free-standing (100) slab of antipolar orthorhombic (Pbca) HfO2 with 6 cation layers, indexing cell 10.0 Å × 5.2 Å × 5.0 Å, H2O uptake of 3 per 26 Å² per side
functional: one-shot HSE06 on r2SCAN+rVV10 orbitals and geometries
remark: not checked against measurements; some molecules are loosely bound and turn easily; sensitive to the arrangement of H
IE shift vs. bare film (from bulk Ev, avg. of both faces): -0.09 eV

freestanding (010)-oriented ZrO2 thin film 6 cation layers thick, cut from the ferroelectric orthorhombic Pca2_1 phase, polar axis ∥ c, 1 O removed and 1 NH put in instead at each surface of a 27 Å² cell
functional: one-shot HSE06 on r2SCAN+rVV10 orbitals and geometries
remark: not checked against measurements; sensitive to the arrangement of H
IE shift vs. bare film (from bulk Ev, avg. of both faces): -0.84 eV